Task: estimate the r2SCAN molecular dynamics result for the recoil ejection of OH from the surface of α-cristobalite SiO2(101) with 4.9 single silanols per nm² (1.63 nm² cell, 0 K, one simulation of a 7.357 eV kick along the outward normal to the whole OH unit, which is anchored by 1 O-Si bond and whose O sits 0.18 Å below the top atom).
Answer: rise of the OH (at 6.15 fs) 0.53 Å, rise of the OH (at 13.55 fs) 1.05 Å, rise of the OH (at 22.46 fs) 1.52 Å, rise of the OH (at 35.96 fs) 2.05 Å, rise of the OH (at 50.96 fs) 2.50 Å and rise of the OH (at 70.46 fs) 3.00 Å